Computed values

HCOOH(ads) → HCO(ads) + OH(ads) on Cp-precovered Ru(0001) (1.3 (Cp) per nm²), 1.59 nm² cell | harmonic transition-state theory on rev-vdW-DF2 (remark: this method missed its lab check on clean surfaces' barriers) | log10 of the forward rate constant in s⁻¹ (200 °C): 10.2 | log10 of the forward rate constant in s⁻¹ (300 °C): 10.5 | log10 of the forward rate constant in s⁻¹ (400 °C): 10.8